Computed values

Calculations on MeOH adsorbed on amorphous SiO2 with 4.1 OH per nm² (coverage 0.69 per nm², intact) with ωB97M-V//r2SCAN+rVV10 (remark: the same calculation in r2SCAN+rVV10 missed its lab check; one small patch, and a learned potential made the glass; the surface is metastable, as it has a lower form) yield a binding energy to the surface (negative if bound) of -0.85 eV.